- m-hafnium oxide, pair made of a substitutional W impurity at the Hf site and a substitutional Zr impurity at the Hf site, charge 0, spin 1, about C1 symmetry, nucleus: W with 7 O at 2.02 to 2.20 Å, part of the defect and with the most spin: HSE06 (remark: transition-metal guests' couplings missed their lab check; the orbital term is left out, and may be large; the isotropic part lacks core polarization; in a test radical the isotropic part was over 25% off the all-electron value) axial hyperfine parameter b for ¹⁸³W (with A∥ = a + 2b) 9.80 MHz
- β-gallium oxide, substitutional W impurity at the Ga site, charge +1, spin 1, on the Ga site with 6 O at a mean 2.00 Å, about C1 symmetry, nucleus: W with 6 O at 1.95 to 2.11 Å, part of the defect and with the most spin: r2SCAN on HSE06 geometries (remark: transition-metal guests' couplings missed their lab check; the orbital term is left out, and may be large; the isotropic part lacks core polarization; in a test radical the isotropic part was over 25% off the all-electron value) axial hyperfine parameter b for ¹⁸³W (with A∥ = a + 2b) 14.9 MHz
- HfZrO4 in Pc, W on Hf's site next to Y on Zr's site, polar orthorhombic phase, Hf and Zr in alternate (001) planes, charge -1, spin 1, about C1 symmetry, nucleus: W with 7 O at 1.96 to 2.28 Å, part of the defect and with the most spin: DD-PBE0 on HSE06 geometries (remark: transition-metal guests' couplings missed their lab check; the orbital term is left out, and may be large; the isotropic part lacks core polarization) axial hyperfine parameter b for ¹⁸³W (with A∥ = a + 2b) 9.68 MHz
- wurtzite gallium nitride, substitutional W impurity at the Ga site, charge +2, spin 1/2, about Cs symmetry, nucleus: W with 4 N at 1.91 to 1.94 Å, part of the defect and with the most spin: PBEsol on HSE06 geometries (remark: transition-metal guests' couplings missed their lab check; the orbital term is left out, and may be large; the isotropic part lacks core polarization) axial hyperfine parameter b for ¹⁸³W (with A∥ = a + 2b) 27.9 MHz
- IGZO in P2/m, No. 10, pair made of a substitutional Li impurity at the Zn site and a substitutional W impurity at the In site, Ga and Zn ordered in rows, charge 0, spin 1, on the In site with 6 O at a mean 2.19 Å, about C1 symmetry, nucleus: W with 6 O at 1.98 to 2.13 Å, part of the defect and with the most spin: HSE06 (remark: transition-metal guests' couplings missed their lab check; sensitive to the k-mesh; rough, as it's sensitive to the k-mesh; the orbital term is left out, and may be large; the isotropic part lacks core polarization; in a test radical the isotropic part was over 25% off the all-electron value) axial hyperfine parameter b for ¹⁸³W (with A∥ = a + 2b) 16.5 MHz